r2SCAN+rVV10 predicts that the reaction NH3(g) → NH2* + H* (dissociative adsorption) at facing atoms of two dimer rows (bare Si and bare Si) on bare Si(001) slab with 2×1 surface periodicity (2.36 nm² cell) has a N-Si distance at the transition state (a bond that the reaction forms) of 1.87 Å, a H-Si distance at the transition state (a bond that the reaction forms) of 1.82 Å, a N-H distance at the transition state (a bond that the reaction breaks) of 1.53 Å and a lower bound on the transition state's imaginary frequency of 1274 cm-1.
r2SCAN+rVV10 predicts that the reaction Ta(NtBu)(NMe2)3 → TaC10H27N4* (in which the surface's N-Si bond parts; Ta(NtBu)(NMe2)3 = (tert-butylimido)tris(dimethylamido)tantalum) on a-Si₃N₄ with an areal density of 4.3 per nm² for NH₂ and 4.3 per nm² for NH (1.16 nm² cell) (remark: one patch of a glass that a learned potential made; the slab has a lower form) has a N-Si distance at the transition state (a bond that the reaction forms) of 2.50 Å, a N-Si distance at the transition state (a bond that the reaction breaks) of 2.16 Å and a lower bound on the transition state's imaginary frequency of 171 cm-1.